DFT results

polar orthorhombic (Pca21) Hf0.5Zr0.5O2 with Ce on 6.25% of the cation sites, (111) film at +2% biaxial strain, one quasi-random Hf15Zr15Ce2O64 cell
functional: PBEsol
remark: not checked against measurements
ε_r^S (static, mean): 28.3
clamped out-of-plane dielectric constant of the film (static): 26.8
direction-averaged optical permittivity: 5.49
low-frequency dielectric constant along [100], the long axis, at constant strain: 23.7
static dielectric constant along b at fixed strain: 31.1
ε_cc(0) at fixed strain, c being the polar axis: 30.2

fluorinated α-Al₂O₃(11̄02) (8.2 nm⁻² terminal F, 8.2 nm⁻² bridging F) with adsorbed TiCl₄, 0.82 intact molecules per nm²
functional: RPBE-D3//r2SCAN+rVV10
remark: not checked against measurements; the surface is metastable, as it has a lower form; at best metastable, as a reacted form is lower in r2SCAN+rVV10; a bond of the surface opens
binding energy to the surface (negative if bound): -1.05 eV

rutile TiO2 with 1 C for Ti in 8 formula units, stress-free, space group Cm, the ideal rutile cell's axes a ≤ b
functional: r2SCAN+rVV10
remark: this method missed its lab check; the cell is polar, so this may be a frozen ferroelectric's response; undoped rutile TiO2 comes out much too soft
frequency of the soft mode polarized along a: 77 cm-1
soft-mode frequency along the b axis: 77 cm-1
wavenumber of the soft transverse optical phonon polarised along c: 97 cm-1
a-axis soft-mode contribution normalized to the a-axis ionic dielectric constant: 0.51
Δε_soft/ε_ion along b: 0.16
soft-mode fraction of the ionic dielectric constant along c: 0.41

aqueous conversion of [Ce(C5H7O2)(H2O)7]²⁺ (tricapped trigonal prismatic, doublet, ligand bound by 2 carbonyl O) to [Ce(C5H7O2)(H2O)6]²⁺ (square antiprismatic, doublet, ligand bound by 2 carbonyl O), balanced by liquid water; ligand, in any protonation state: acetylacetonate
functional: PBE0-D3(BJ)/SMD//B3LYP-D4 with no outer waters
remark: not checked against measurements
standard Gibbs energy change at 25 °C: 1.0 kJ mol⁻¹

Ru(0001) slab with an ordered (2×2) overlayer of O adatoms in threefold hcp positions (¼ monolayer), C atom (bonded to 3 H and C; 1.6 Å above the adsorbate-free surface's top heavy atom) of intact adsorbed C2H6, adsorbed at a surface density of 0.99 × 10¹⁴ per cm²
functional: RPBE ΔSCF on r2SCAN+rVV10 geometries
C 1s binding energy (referenced to the Fermi level, calibrated to one measured line): 284.12 eV

gaseous EtCOOH, name: propionic acid
functional: ωB97X-D3(BJ)
bond length r(C-H): 1.092 Å
minimum C-C bond length: 1.508 Å
longest C–C bond distance: 1.521 Å
shortest C–O bond length: 1.203 Å
maximum bond length d_max(C–O): 1.353 Å
bond length r(O-H): 0.968 Å

amorphous indium zinc oxide with an atomic In:Zn ratio of 1:2, O atom (bonded to 1 In and 3 Zn; 3.96 Å from the defect) at interstitial H (charge +1; as a hydroxyl; nearest metals Zn at 2.3 Å, Zn at 2.4 Å, In at 2.4 Å, Zn at 2.4 Å and In at 2.8 Å)
functional: LAK on r2SCAN geometries
remark: such values missed their lab check; a learned potential made the glass
¹⁷O quadrupole coupling constant (C_Q): -2.35 MHz

*CH₃CH₂I → *C₂H₅ + *I over Ir(111)
functional: RPBE//rev-vdW-DF2
remark: further bonds break past the saddle
activation barrier relative to the adsorbed reactant: 0.28 eV
transition-state level on the energy profile, with the gas-phase reactant as zero: 0.13 eV